a free-standing (101) film of 7 cation layers cut from non-polar orthorhombic (Pbcn) HfO2 (indexed on a 4.9 × 5.7 × 5.2 Å cell, bare) was studied in PBEsol on r²SCAN+rVV10 geometries (remark: not checked against measurements), where its surface energy (mean of both faces) equals 1.61 J/m², its energy relative to the bulk monoclinic (P21/c) phase equals 717.5 meV per cation, its energy of the crystal that it was cut from relative to the bulk monoclinic (P21/c) phase equals 133.1 meV per cation and its magnitude of the difference between its faces' vacuum levels equals 0.28 eV. Within LDA on r²SCAN+rVV10 geometries, a free-standing ($\bar{1}$01) slab of monoclinic (P21/c) ZrO$_{2}$ with 8 cation layers (3 added O (peroxo) per side per 35 Å² cell) (remark: not checked against measurements) is found to have a surface energy (mean of both faces, relative to the crystal and free O2 at 0 K) of 1.63 J/m², an energy relative to the bulk monoclinic (P21/c) phase and free O2 at 0 K of 450.8 meV per cation, an energy change from the bare film (per O added as a peroxide, taking up O2, negative if favorable) of 0.086 eV and a magnitude of the difference between its faces' vacuum levels of 0.00 eV.